Simulation summary

rev-vdW-DF2 run on cyclo[CCCH(O)CHCHCH] adsorbed on Ru(10-11) finished: closest O(ads)–Ru(surf) contact = 2.05 Å, closest C(ads)–Ru(surf) contact = 2.06 Å, internal O-C bond length of the adsorbate = 1.46 Å, max. C-C bond length (adsorbate) = 1.54 Å